First-principles data

According to SevenNet-l3i5 (machine-learned potential), LiGaVS4 (Imma) (ε_biax = +2% in the (100) plane) has an energy relative to the unstrained cell of 4.839 meV/atom and a mean in-plane stress, positive in tension of 2.045 GPa.
According to SevenNet-0 (machine-learned potential), Zr4ZnGeC2 (P-6m2) (+1.2% uniaxial strain along [11-20]) has an energy relative to the unstrained cell of 0.872 meV/atom and a uniaxial stress, positive in tension of 1.372 GPa.
At the PET-MAD-S 1.6 (machine-learned potential) level, wurtzite gallium phosphide (P63mc) (ε_biax = +3% in the (11-20) plane) shows an energy relative to the unstrained cell of 19.36 meV/atom and a mean in-plane stress, positive in tension of 4.926 GPa.
According to MACE-MPA-0 (machine-learned potential), Zn2SSe (P3m1) (ε_biax = -3.6% in the (0001) plane) has an energy relative to the unstrained cell of 24.96 meV/atom and a mean in-plane stress, positive in tension of -5.308 GPa.
According to PBE, Al3As2Sb (P3m1) (ε_biax = -3% in the (11-20) plane) has an energy relative to the unstrained cell of 18.78 meV/atom and a mean in-plane stress, positive in tension of -3.953 GPa.
At the LDA level, β-tin monoselenide (under uniaxial strain of -3% in the [100] direction, other dimensions fixed) shows an energy relative to the unstrained cell of 7.450 meV/atom and a uniaxial stress, positive in tension of -3.189 GPa.
According to SevenNet-l3i5 (machine-learned potential), TiMo (Cmmm) (under uniaxial strain of -0.8% in the [010] direction) has an energy relative to the unstrained cell of 0.422 meV/atom and a uniaxial stress, positive in tension of -1.048 GPa.
At the EAM (force field) level, FePtPdNi (Pmmm) (-2.4% biaxial strain in the (100) plane) shows an energy relative to the unstrained cell of 5.723 meV/atom and a mean in-plane stress, positive in tension of -3.248 GPa.
According to CHGNet 0.3.0 (machine-learned potential), Ti5Si3C (P63/mcm) (ε_biax = +1% in the (0001) plane) has an energy relative to the unstrained cell of 2.052 meV/atom and a mean in-plane stress, positive in tension of 2.329 GPa.
According to PBEsol, InGa2Al2N5 (Cm) (under uniaxial strain of +2.4% in the [001] direction, other dimensions fixed) has an energy relative to the unstrained cell of 4.995 meV/atom and a uniaxial stress, positive in tension of 5.857 GPa.
According to PBEsol, In2GaSb3 (Imm2) (+1.2% uniaxial strain along [100]) has an energy relative to the unstrained cell of 0.735 meV/atom and a uniaxial stress, positive in tension of 0.642 GPa.
According to PET-OMat-S (machine-learned potential), Mg2SnGeO6 (Cm) (ε_biax = -1% in the (100) plane) has an energy relative to the unstrained cell of 1.477 meV/atom and a mean in-plane stress, positive in tension of -1.992 GPa.
According to PET-OMat-S (machine-learned potential), BaMg14Ga (Amm2) (+1% (010) biaxial strain, out-of-plane dimension fixed) has an energy relative to the unstrained cell of 1.032 meV/atom and a mean in-plane stress, positive in tension of 0.657 GPa.
According to PBE+D3(BJ), tungsten disulfide (WS2) (P63/mmc) (+2.4% (0001) biaxial strain, out-of-plane dimension fixed) has an energy relative to the unstrained cell of 17.68 meV/atom and a mean in-plane stress, positive in tension of 6.696 GPa.
According to LDA, Ca2SnSb (Amm2) (+2.4% (010) biaxial strain, out-of-plane dimension fixed) (remark: doubtful) has an energy relative to the unstrained cell of 9.612 meV/atom.
At the LDA level, RbAgGeF6 (P3m1) (under uniaxial strain of -0.8% in the [0001] direction) (remark: doubtful: it relaxed to a cell whose proportions differ from the given one's by over 8%) shows an energy relative to the unstrained cell of 0.066 meV/atom and a uniaxial stress, positive in tension of -0.223 GPa.
At the r2SCAN level, Mg3Zn3Al4N8 (C2) (under uniaxial strain of -1.5% in the [010] direction) shows an energy relative to the unstrained cell of 1.634 meV/atom and a uniaxial stress, positive in tension of -3.099 GPa.
At the PBEsol+D3(BJ) level, KF (Fm-3m) (+1.2% biaxial strain in the (111) plane) shows an energy relative to the unstrained cell of 0.957 meV/atom and a mean in-plane stress, positive in tension of 0.671 GPa.
According to PET-OMAD-S (machine-learned potential), orthorhombic platinum silicide (Pnma) (ε_biax = +1.5% in the (001) plane) has an energy relative to the unstrained cell of 5.581 meV/atom and a mean in-plane stress, positive in tension of 3.904 GPa.
At the PBE level, a nanosheet of tin disulfide (SnS2) (uniaxial Δa/a0 = +1.6%, with a the shortest lattice vector) shows an energy relative to the unstrained cell of 1.753 meV/atom and a uniaxial stress, positive in tension of 0.959 N/m.
According to PET-MAD-S 1.6 (machine-learned potential), GaSc2AlB2N6 (Cm) (+2% uniaxial strain along [100]) has an energy relative to the unstrained cell of 2.436 meV/atom and a uniaxial stress, positive in tension of 3.868 GPa.
At the PET-MAD-S 1.6 (machine-learned potential) level, CuAu-I ordered InGaAs2 (P-4m2) (ε_biax = +1.5% in the (001) plane) shows an energy relative to the unstrained cell of 2.963 meV/atom and a mean in-plane stress, positive in tension of 1.223 GPa.
According to MACE-MPA-0 (machine-learned potential), SnSiO4 (C2) (under uniaxial strain of +1% in the [010] direction) has an energy relative to the unstrained cell of 0.315 meV/atom and a uniaxial stress, positive in tension of 0.551 GPa.
At the rigid-ion Morse (force field) level, MgZnO2 (P3m1) (-1.5% biaxial strain in the (0001) plane) shows an energy relative to the unstrained cell of 2.760 meV/atom and a mean in-plane stress, positive in tension of -2.591 GPa.